r²SCAN+rVV10 predicts that a cubic AuZn (110)/rhombohedral CdCN₂ (01-12) junction has a minimum interfacial distance of 2.09 angstrom and a potential step due to the interface dipole of 0.606 eV. r²SCAN+rVV10 predicts that a L12 HfIr₃ (111)/rhombohedral MgTiO₃ (01-12) junction has a minimum interfacial distance of 2.01 angstrom and a potential step due to the interface dipole of 0.812 eV. r²SCAN+rVV10 predicts that a hexagonal La (0001)/chalcopyrite CuInTe₂ (103) junction has a minimum interfacial distance of 3.09 angstrom and a potential step due to the interface dipole of -1.20 eV. r²SCAN+rVV10 predicts that an AlB2-type ThNi₂ (10-11)/SiC (110) (F-43m) junction has a minimum interfacial distance of 2.03 angstrom and a potential step due to the interface dipole of -1.87 eV. r²SCAN+rVV10 gives an orthorhombic SrCaSn (001)/trigonal GeO₂ (10-10) junction a minimum interfacial distance of 2.11 angstrom. r²SCAN+rVV10 gives a cubic TiPtGe (110)/cuprite Cu₂O (110) junction a minimum interfacial distance of 1.93 angstrom. r²SCAN+rVV10 predicts that a TaN (10-10) (P-62m)/α-AlAsO₄ (0001) junction has a minimum interfacial distance of 1.87 angstrom and a potential step due to the interface dipole of -0.943 eV. r²SCAN+rVV10 predicts that a bcc Na (100)/hexagonal CaAgAs (10-10) junction has a minimum interfacial distance of 2.87 angstrom and a potential step due to the interface dipole of -1.20 eV. r²SCAN+rVV10 gives Im-3m Nb(110) on P2/c ZnWO4(010) a minimum interfacial distance of 2.08 angstrom and a potential step due to the interface dipole of 0.530 eV. r²SCAN+rVV10 predicts that a monoclinic Ni₃Sn₄ (001)/cubic Mg₃NF₃ (100) junction has a minimum interfacial distance of 2.32 angstrom and a potential step due to the interface dipole of 1.36 eV. r²SCAN+rVV10 predicts that a tetragonal ZrS (001)/monoclinic NdS₂ (100) junction has a minimum interfacial distance of 2.92 angstrom and a potential step due to the interface dipole of -1.21 eV. r²SCAN+rVV10 predicts that P4/mmm FePt(001) on R-3m CuGaO2(01-12) has a minimum interfacial distance of 1.99 angstrom and a potential step due to the interface dipole of -0.0267 eV.